Sr2InAs2 (space group Cc), neutral In vacancy, 30-atom cell; HSE06; DOS near E_F (about ±0.4 eV) 0.144 states/eV per atom